At the LAK on r²SCAN geometries level, an O atom (bonded to 1 In and 2 Zn at 1.90 to 2.09 Å) in a-InGaZnO4 cooled at a rate of 3 × 10¹² K/s (quenched structure 7, no defects) (remark: such values missed their lab check; a learned potential made the glass; the sign means little, as η is near 1) shows a ¹⁷O NMR quadrupolar coupling parameter C_Q of 4.07 MHz.